SrPd$_{2}$Cd$_{2}$ (I4/mmm, no. 139) was studied in isotropic Eliashberg theory in PBEsol, where its isotropic Migdal–Eliashberg critical temperature equals 0.0 K.
Within isotropic Eliashberg theory in PBEsol, LiMg$_{2}$Tl (Fm$\bar{3}$m, no. 225) is found to have an isotropic Migdal–Eliashberg critical temperature of 0.6 K.
Within isotropic Eliashberg theory in r2SCAN, Re$_{2}$TcSi$_{2}$ (I4/mmm, no. 139) is found to have an isotropic Migdal–Eliashberg critical temperature of 0.2 K.
LuScAl$_{2}$ (Fm$\bar{3}$m, no. 225) was studied in isotropic Eliashberg theory in PBEsol, where its isotropic Migdal–Eliashberg critical temperature equals 0.0 K.
Within isotropic Eliashberg theory in PBEsol, LiPd2H2 (I4/mmm) is found to have an isotropic Migdal–Eliashberg critical temperature of 0.2 K.
Within isotropic Eliashberg theory in PBEsol, LuScS2 (R-3m) is found to have an isotropic Migdal–Eliashberg critical temperature of 4.9 K.
RuZn$_{3}$ (P6$_{3}$/mmc, no. 194) was studied in isotropic Eliashberg theory in PBEsol, where its isotropic Migdal–Eliashberg critical temperature equals 0.1 K.
La$_{2}$Te (I4/mmm, no. 139) was studied in isotropic Eliashberg theory in PBEsol, where its isotropic Migdal–Eliashberg critical temperature equals 2.0 K.
Within isotropic Eliashberg theory in r2SCAN, Nb6RhIn (Pm-3) is found to have an isotropic Migdal–Eliashberg critical temperature of 15.3 K.
Within isotropic Eliashberg theory in PBEsol, BaMo$_{2}$P$_{2}$ (Immm, no. 71) is found to have an isotropic Migdal–Eliashberg critical temperature of 0.0 K.
PdAsH (Imma) was studied in isotropic Eliashberg theory in PBEsol, where its isotropic Migdal–Eliashberg critical temperature equals 6.7 K.
Ti2AlSb3 (P-4m2) was studied in isotropic Eliashberg theory in PBEsol, where its isotropic Migdal–Eliashberg critical temperature equals 0.0 K.
Rh$_{3}$InPbS$_{2}$ (R$\bar{3}$m, no. 166) was studied in isotropic Eliashberg theory in PBEsol, where its isotropic Migdal–Eliashberg critical temperature equals 0.0 K.
ordered Zr$_{0.75}$Ti$_{0.25}$N (R$\bar{3}$m, no. 166) was studied in isotropic Eliashberg theory in PBEsol, where its isotropic Migdal–Eliashberg critical temperature equals 8.9 K.
LiSn$_{4}$Se$_{8}$ (F$\bar{4}$3m, no. 216) was studied in isotropic Eliashberg theory in r2SCAN, where its isotropic Migdal–Eliashberg critical temperature equals 0.6 K.
CaAlSiH (P4/nmm, no. 129) was studied in isotropic Eliashberg theory in PBEsol, where its isotropic Migdal–Eliashberg critical temperature equals 0.0 K.
Nb$_{2}$MoB$_{2}$ (P4/mbm, no. 127) was studied in isotropic Eliashberg theory in PBEsol, where its isotropic Migdal–Eliashberg critical temperature equals 0.0 K.
La$_{6}$PbBi (Fm$\bar{3}$m, no. 225) was studied in isotropic Eliashberg theory in r2SCAN, where its isotropic Migdal–Eliashberg critical temperature equals 7.5 K.
BaCuS2 (P4/nmm) was studied in isotropic Eliashberg theory in PBEsol, where its isotropic Migdal–Eliashberg critical temperature equals 0.0 K.
Within isotropic Eliashberg theory in PBEsol, B2 ScAl is found to have an isotropic Migdal–Eliashberg critical temperature of 0.0 K.
Within isotropic Eliashberg theory in PBEsol, RaRu$_{2}$Sb$_{2}$ (I4/mmm, no. 139) is found to have an isotropic Migdal–Eliashberg critical temperature of 0.0 K.